Simulation summary

a shorted metal-ferroelectric-metal structure of Pca2_1 Hf0.5Zr0.5O2(001) with Ti-terminated TiN(111) as top and bottom electrodes (8 cation planes thick, ordered alloy, rock-salt TiN strained to fit the film, abrupt single-domain model, polarization counted from cubic fluorite, with V in place of all the outermost cations and 1/2 O added for each outermost cation at its top interface, polarized away from the top interface) was studied in spin-polarized r2SCAN+rVV10 on geometries relaxed without spin (remark: the same calculation in HSE06 missed its lab check; some inner layers became distorted; sensitive to spin), where its electron injection barrier at the electrode from which the polarization points away equals 2.65 eV, its electron Schottky barrier height with polarization pointing toward the interface equals 0.51 eV, its hole barrier height for polarization directed away from the interface equals 1.96 eV and its Schottky barrier for holes Φ_Bp (P toward the contact) equals 4.10 eV.
Within DFT (PBEsol), diffusion of the interstitial H in bulk fluorite NiSi2 (remark: not checked against measurements) is found to have an activation barrier for migration of 0.41 eV.
Within r2SCAN meta-GGA, an O atom (bonded to 2 Ga and 1 Zn; 2.85 Å from the defect) at an O vacancy holding one H (charge +1; as H on metal; the missing O was bonded to 3 Ga; nearest metals Ga at 1.8 Å, Ga at 1.9 Å, Ga at 2.8 Å, Ga at 3.5 Å and Ga at 3.7 Å) in amorphous Ga-Zn-O with Ga:Zn = 2:1 (remark: not checked against measurements; a learned potential made the glass; includes a lasting rearrangement of the glass; without the cell's charged background, about 0.2 eV higher per unit of positive charge; with the core hole its sign may differ) is found to have an initial-state O 1s binding energy relative to the average for oxygen in the defect-free film of 0.30 eV and a ΔE_B(O 1s, initial state) with respect to the same site in the defect-free cell of 0.09 eV.
the post-reaction complex of the gas-phase protolysis TiH3I + H2 → TiH4 + HI (singlet) was studied in PBE0-D3(BJ)//ωB97X-D3(BJ) (remark: not checked against measurements), where its ΔH(298 K) relative to separated reactants equals 155.5 kJ/mol.
Within optB88-vdW//rev-vdW-DF2, the reaction Ru(cymene)(chd)* → Ru(cymene)* + chd* on Ru(0001) precovered with 5.7 NH per nm² (1.59 nm² cell, chd: 1,3-cyclohexadiene, cymene: p-cymene) (remark: the same calculation in rev-vdW-DF2 missed its lab check on clean surfaces' barriers; the barrier may be too high, as the path starts above the reactants' lowest state) is found to have an activation energy from the adsorbed reactant of 2.59 eV and an E_TS − E(gas-phase reactant) of 1.20 eV.
N_i in baddeleyite (ZrO2) (net spin 0 μB at charge +5 and 1 μB at charge +4, in a metastable form at charge +5) was studied in DD-r2SCAN (remark: one charge is never the lowest (negative U); an unsure charge correction; the host itself traps this carrier about as well), where its (+4/+5) charge transition level above the VBM equals 0.63 eV and its (+4/+5) charge transition level below the CBM equals 5.38 eV.
Within HISS, a Ga vacancy near the interface of pseudomorphic Al0.25Ga0.75N on GaN(0001) (6.2 Å into the GaN from interface 1, the Ga face, (0001), of GaN against Al0.25Ga0.75N, at a site bonded to 4 N, Fermi level at the VBM of GaN, against α-Ga) (remark: one site in one model; a hybrid's energy for a metal is a doubtful reference; not checked against measurements) is found to have a defect formation energy in charge state 0 of 8.05 eV, a defect formation energy in charge state -1 of 9.79 eV, a defect formation energy in charge state -2 of 12.06 eV and a defect formation energy in charge state -3 of 14.76 eV.
Os solute in IrO2 [P4_2/mnm, #136] (rich limits set by the pure elements or spontaneous vacancies, ignoring other compounds) was studied in RPBE on r2SCAN geometries (remark: the same calculation in r2SCAN missed its lab check), where its equilibrium activation energy Q for diffusion via Ir vacancies in the Ir-rich limit, measured from its lowest-energy site equals 6.23 eV and its O-rich equilibrium activation enthalpy of diffusion via V_Ir, with its most stable site as the zero of energy equals 4.40 eV.
Within rev-vdW-DF2, an ordered monolayer of the alcohol C10H5F17O (R-OH → RO* + ½ H2, R = 1H,1H,2H,2H-perfluorodecyl) on bare Pt(111) (3 molecules per nm², 1 per cell) (remark: this kind of calculation missed its lab check; such tilts were far too large) is found to have an inclination of the molecular tails to the surface normal of 46 °.
Within r2SCAN on HSE06 geometries, the Y_Hf–C_O center in monoclinic HfO2 (charge +2, spin 1/2, on the O site with 3 Hf at a mean 2.08 Å, about C1 symmetry, nucleus: O with 1 C at 1.37 Å, 1 Hf at 2.12 Å and 1 Y at 2.29 Å, 1.37 Å from the atom with the most spin) is found to have an electric quadrupole interaction constant eQV_zz/h of O-17 of -7.70 MHz and a site spin magnetisation (Voronoi-cell integration) of 0.119 electrons.
The H_i–Zr_La center in hexagonal La2O3 (charge +1, spin 1/2, about C1 symmetry, nucleus: O with 1 Zr at 2.17 Å and 3 La at 2.48 to 2.57 Å, 2.52 Å from the atom with the most spin) was studied in HSE06 hybrid DFT (remark: this charge is never the stable one), where its integrated p spin density inside the atomic PAW sphere equals 0.016 electrons.
An O atom (bonded to 3 In; 3.70 Å from the defect) at an O vacancy holding one H (charge +1; as H on metal; the missing O was bonded to 4 In; nearest metals In at 2.0 Å, In at 2.5 Å, In at 2.6 Å, In at 3.4 Å and In at 4.2 Å) in amorphous InGaZnO_x (In/Ga/Zn molar ratio 10/1/1) was studied in r2SCAN meta-GGA (remark: such values missed their lab check; a learned potential made the glass), where its ¹⁷O NMR quadrupolar coupling parameter C_Q equals 3.35 MHz and its quadrupolar asymmetry parameter η_Q equals 0.18.
rock salt GaN with Ca on 12.5% of the cation sites and Ge on 12.5% of the cation sites (stress-free, one quasi-random Ga36Ca6Ge6N48 cell) was studied in r2SCAN+rVV10 (remark: this method missed its lab check), where its energy above the wurtzite phase equals 644.9 meV per formula unit.
A surface Ti atom (bonded to 8 Si, and to P of the adsorbate; level with the adsorbate-free surface's top heavy atom) beside reacted PCl3 (split into P (on Si and Ti) and 3 × Cl (on Ti)) on clean C54-TiSi2(001) (coverage 0.64 per nm²) was studied in r2SCAN+rVV10 (remark: the thin slab distorts; the surface is metastable, as it has a lower form; other products may be lower), where its distance from Ti to its nearest bonded Si neighbour equals 2.53 Å, its maximum bond distance r_max(Ti–Si) equals 2.93 Å and its d(Ti–P_ads) equals 2.63 Å.
An O atom (neighbours Ga at 1.80 Å (which has 4 O), Ga at 1.89 Å (4 O), Zn at 1.98 Å (4 O)) in amorphous Ga-Zn oxide (Ga:Zn = 1:2) (defect-free, quenched sample 3, 1 eV broadening, energy scale calibrated to ZnO's measured peak) was studied in r2SCAN with half a core hole (remark: such values missed their lab check; a learned potential made the glass), where its O K-edge onset energy (σ = 0.25 Mb) equals 532.52 eV, its centre of gravity of the oxygen K-edge X-ray absorption spectrum over 528–548 eV equals 539.33 eV, its O K-edge XANES peak energy (peak 1 of 2) equals 537.9 eV and its O K-edge XAS peak position (peak 2 of 2) equals 546.3 eV.
The reaction Mg-O + H2 → Mg-H + H-O of one molecule with one Mg-O bond in amorphous-phase MgSiO3 (at one 2.21 Å bond picked as typical, with the attacked Mg bonded to 5 O, and the leaving O to 2 Si and 1 Mg at angles of 90° and 120° to the bond) was studied in transition-state theory on r2SCAN+rVV10 (remark: not checked against measurements; a learned potential made the glass; other bonds change too; may be several orders of magnitude too high; the search is unsure in glasses with a metal; the highest of 2 saddles; no tunnelling or back reaction), where its log10 of the rate constant in s⁻¹ from the pre-reaction complex at 25 °C equals -34.2 and its log10 of the number of reactions per bond per second at 25 °C when equilibrated with the gas at 1 bar equals -38.9.
Within rev-vdW-DF2, the NiSi(010) slab with one Pt atom substituted at the Ni site 3.3 Å below its Ni/Si-terminated surface (axes b < a < c) is found to have a h_Pt above the clean-surface top atomic plane of -3.28 Å, a Pt displacement from the ideal lattice site of 0.06 Å, a distance from the platinum atom to its nearest silicon neighbor of 2.37 Å, a distance from the platinum atom to its nearest nickel neighbor of 2.67 Å, a Pt Bader charge of -1.46 e and a max. host atom displacement of 0.17 Å.
Within RPBE, a regular Al–O bond near the SiO2/Al0.25Ga0.75N interface on the polar faces (0.1 Å into the amorphous SiO2 from interface 1, the metal face, (0001), of Al0.25Ga0.75N against SiO2, total charge 0, reaction: Al-O + H2O → Al-OH + H-O) (remark: one path at one site in one model; may include a change elsewhere in the stack; not checked against measurements) is found to have an IS energy referenced to the separated reactants, neutral site and gas-phase H2O of -1.29 eV, a TS energy referenced to the separated reactants, neutral site and gas-phase H2O of 0.98 eV and a final-state energy, E_FS, with the bare neutral site and H2O in the gas phase as the energy zero of 0.81 eV.
Within r2SCAN meta-GGA, the recoil ejection of I from the surface of I/Cu(111) at a coverage of 1.5 atoms/nm² (kick along the outward normal to the I atom, which has 3 I-Cu bonds to the surface and is outermost, 0.66 nm² cell at 0 K) (remark: this method missed its lab check on differences between elements' cohesive energies) is found to have a frozen-geometry removal energy E_rem of neutral I of 2.89 eV.
Within r2SCAN+rVV10, m-HfO2 (space group P21/c) with substitutional La at 6.25% of cation sites and H at 3.12% of anion sites (stress-free, one quasi-random Hf30La2O62H2 cell) is found to have an effective CN of H of 2.8 and a mean bond length at H sites of 2.061 Å.
Within ωB97M-V//ωB97X-D3(BJ), the reactant complex of the gas-phase protolysis SiBr(OH)3 + H2O → Si(OH)4 + HBr (singlet) (remark: not checked against measurements) is found to have a ΔH(298 K) relative to separated reactants of -28.2 kJ/mol.
Within rev-vdW-DF2, the reaction Ti(CH3)Cl* → Ti(CH3)* + Cl* on Al-terminated Al3Ti(110) precovered with 5.7 Al(CH3) per nm² (1.4 nm² cell) (remark: this method missed its lab check on clean surfaces' barriers; the layer has a lower arrangement that the search missed; the barrier may be too high, as the path starts above the reactants' lowest state; the layer rearranges into a higher form than its reference, and a lower one may exist; the search may have missed a lower arrangement of the layer) is found to have an activation energy from the adsorbed reactant of 0.93 eV and an E_TS(covered) − E_TS(clean), both relative to the gas phase of -0.16 eV.
An O atom (bonded to 3 Ta of the surface) of adsorbed atomic O on bare Ta(110) (coverage 0.81 per nm²) was studied in RPBE ΔSCF on r2SCAN+rVV10 geometries (remark: not checked against measurements), where its XPS chemical shift of O 1s vs. O bonded to 2 H in H2O(g) (adsorbate-free surface work function added) equals -4.61 eV.
V_O in theta-Al2O3 [C2/m, #12] (on the O site with 3 Al neighbours at a mean 1.79 Å, net spin 0 μB at charge 0 and 1 μB at charge -1) was studied in r2SCAN meta-GGA (remark: one charge would lose its carrier to a band; this method missed its lab check), where its (−1/0) charge transition level above the VBM equals 5.63 eV and its (−1/0) charge transition level below the CBM equals -0.06 eV.